Calculated properties

Crystal & Space group & Case & Functional & Remark & Result & measured \\
\hline
Ca2RuIrSn4 & Amm2 & Ir-site Cu, 1/4 substitution & r2SCAN & - & lattice parameter a 7.546 Å; length of lattice vector b 4.321 Å; c 10.94 Å; average nearest-neighbor distance at the 9-coordinate dopant site 2.898 Å; per-atom volume change ΔV/V0 0.000 % & - \\
CdCoC2O6 & R-3 & neutral F at an interstitial site, 40-atom cell, chemical potentials of the pure elements & PBEsol & - & E_form -0.81 eV & - \\
Sc2Ir & Fd-3m & Sc-site Ti (6-fold site), 1/16 substitution & TM & - & substitutional energy -0.39 eV & - \\
Sc3In2GaN6 & P-3m1 & N-site O (next to 3 Ga and 3 In), 1/18 substitution & r2SCAN & - & lattice parameter a 3.193 Å; c 15.61 Å; average nearest-neighbor distance at the 6-coordinate dopant site 2.322 Å; per-atom volume change ΔV/V0 0.173 % & - \\
ReCr2O6 & P42/mnm & (101) surface, 8.0 Å film & r2SCAN & - & conduction band minimum below the vacuum level 4.14 eV & - \\
barium nickelate & P6_3mc & Ni-site Zn, 1/6 substitution & r2SCAN & doubtful: it includes the strain energy of another functional's geometry & substitutional energy 2.03 eV & - \\
YAuOSe & Cmme & O-site S, 1/8 substitution & r2SCAN & - & substitutional energy 4.56 eV & - \\
Sc2GeN & P6_3/mmc & - & PBEsol & - & average volume per atom 15.0 Å³/atom & - \\
Ag8Ga & I4/mmm & - & rev-vdW-DF2 & doubtful: it includes the strain energy of another functional's geometry & formation energy -0.01 eV per atom & - \\
TaMoO4 & I41md & (110) surface, 9.7 Å film & r2SCAN+D3(BJ)-ATM & - & computed bandgap 0.00 eV & - \\
SrCaCoMoO6 & I-4 & - & PBEsol+DMFT & - & largest long-lived d-shell local moment in the paramagnetic state 2.788 μB; largest instantaneous d-shell magnetic moment 2.837 μB & - \\
(100) ScBiO3 surface & Pnma & thickness t = 11.7 Å & PBEsol & - & ionisation energy 5.60 eV & - \\
chalcopyrite silver indium telluride & - & Te-site I, 1/16 substitution & HSE06 & doubtful & substitutional energy 0.94 eV & - \\
(100) Hf2Te surface & C2/m & thickness t = 22.6 Å & HSE06 & - & computed bandgap 0.00 eV & - \\
auricupride (AuCu3) & - & Au-site Ga, 1/8 substitution & HSE06 & - & density of states within about 0.4 eV of the Fermi energy 0.238 states/eV per atom & - \\
(11-20) radium oxide surface & P6_3/mmc & thickness t = 11.6 Å & HSE06 & - & conduction band minimum below the vacuum level 0.76 eV & - \\
Co2RhNiAgAl5 & Amm2 & - & vdW-DF3-opt1 & - & density of states within about 0.4 eV of the Fermi energy 0.414 states/eV per atom & - \\
Yb2Sn & P6_3/mmc & neutral antisite Sn on the Yb sublattice (11-fold site), simulation box of 36 atoms & r2SCAN-L & - & density of states within about 0.4 eV of the Fermi energy 0.186 states/eV per atom & - \\
Sn3PbHgSe5 & Cm & - & r2SCAN & doubtful: the cell and its end members may not have kept one structure & alloy formation enthalpy from the C2/m parent compounds Sn4HgSe5 and Pb4HgSe5 -2.074 meV/atom & - \\
(100) Ti3In surface & Pmmn & thickness t = 11.8 Å & optB86b-vdW & - & workfunction 4.41 eV & - \\
PdAg4Sn & - & (100)-cut slab, slab thickness of about 9 Å, indexed in the ordered cell, Ag atoms nearest the surface replaced with Ni & HSE06 & - & density of states within about 0.2 eV of the Fermi energy 0.385 states/eV per atom & - \\
CaMgS2O8 & P-3m1 & Au substituting for Mg, 1 in 6 & r2SCAN+rVV10 & - & total spin moment per cell 1 μB; maximum local spin moment 0.567 μB & - \\
(001) In3Se2S2 surface & C2/m & thickness t = 13.3 Å & r2SCAN+SOC & doubtful: it includes the strain energy of another functional's geometry & surface energy σ 0.26 J/m^2 & - \\
SnGe & P-6m2 & Ge-site Si (site 3 of 3), with 16.7% silicon & r2SCAN & - & lattice parameter a 4.310 Å; c 21.32 Å; average nearest-neighbor distance at the 4-coordinate dopant site 2.628 Å; per-atom volume change ΔV/V0 -0.930 % & - \\
TiAl3-type Pd3In & I4/mmm & Ag substituting for In, 1 in 8 & r2SCAN & - & substitutional energy 1.83 eV & - \\
(11-20) BaIrPdO6 surface & P312 & thickness t = 10.5 Å & HSE06 & - & net spin moment 0.00 μ_B/atom & - \\
(110) chalcopyrite copper gallium diselenide surface & - & thickness t = 5.9 Å & HSEsol & - & conduction band minimum below the vacuum level 4.69 eV & CuGaSe2 (I-42d): electron affinity 4 eV \\
Al11InSb12 & Cm & - & PET-OMAD-S (machine-learned potential) & doubtful: it relaxed to a cell whose proportions differ from the given one's by over 8% & formation energy 0.04 eV per atom & - \\
VPd & - & (001) film, about 12 Å thick, with Co for the outermost Pd & PBEsol & - & density of states within about 0.2 eV of the Fermi energy 1.243 states/eV per atom & - \\
TiNbAl & P6_3/mmc & - & MACE-MPA-0 (machine-learned potential) & - & lowest optical phonon frequency at Γ (imaginary shown as negative) 88.66 cm^-1 & - \\
Zr3MoRu2Si3 & Cm & Zr-site Nb (site 1 of 2), 1/9 substitution & r2SCAN & - & lattice parameter a 6.923 Å; length of lattice vector b 11.79 Å; c 3.520 Å; average nearest-neighbor distance at the 11-coordinate dopant site 2.842 Å; per-atom volume change ΔV/V0 -0.802 % & - \\
cupric oxide & P4_2/mmc & O-site Ge, with 12.5% germanium & HSE06 & - & density of states within about 0.4 eV of the Fermi energy 0.360 states/eV per atom & - \\